First-principles data

intermetallic RhPb in No. 189 by r²SCAN -> magnetization M 0.0 Bohr magnetons per atom
BaBeGe2S6 in No. 1 by r2SCANh -> magnetization M 0.0 Bohr magnetons per atom
intermetallic Ca3Al in No. 63 by GGA-PBE -> magnetization M 0.0 Bohr magnetons per atom
Ni2TeO6 in No. 149 by GGA-PBE -> magnetization M 0.0 Bohr magnetons per atom
BeMnCl4 in I-4 by r2SCAN+U -> magnetization M 0.0 Bohr magnetons per atom
CaMgPt2 in Fm-3m by r²SCAN -> magnetization M 0.0 Bohr magnetons per atom
SiBrF3 in No. 4 by r2SCAN+rVV10 -> magnetization M 0.0 Bohr magnetons per atom
LiCuFe2S4 in Fmm2 by r²SCAN -> magnetization M 0.0 Bohr magnetons per atom
K2B2O3S in No. 1 by r2SCAN+rVV10 -> magnetization M 0.0 Bohr magnetons per atom
copper mercury sulfide (Cu5HgS4) in No. 5 by r²SCAN -> magnetization M 0.0 Bohr magnetons per atom
intermetallic Pu2RuPd in No. 123 by GGA-PBE -> magnetization M 2.5 Bohr magnetons per atom
CsZrAsS in R3m by HSE -> magnetization M 0.0 Bohr magnetons per atom
sodium gold telluride (NaAuTe4) in No. 14 by r2SCAN+rVV10 -> magnetization M 0.0 Bohr magnetons per atom
silver nickel fluoride (AgNiF3) in No. 62 by r2SCAN+U -> magnetization M 0.0 Bohr magnetons per atom
BeB2O4 in P-42m by r²SCAN -> magnetization M 0.0 Bohr magnetons per atom
ThNH in F-43m by r2SCANh -> magnetization M 0.0 Bohr magnetons per atom